{"formula": "Mo2RhNi", "sg": "Pmmm", "xc": "GGA-PBEsol", "mean density of states in a window of roughly ±0.2 eV centred on EF [states/eV per atom]": 0.778, "avg. Fermi velocity vF [10⁵ m/s]": 3.527, "shear modulus (VRH average) [GPa]": 129.8, "polycrystalline Young's modulus (Hill) [GPa]": 337.1, "Poisson's ratio (Voigt–Reuss–Hill average)": 0.299, "isotropic aggregate VP [km/s]": 6.460}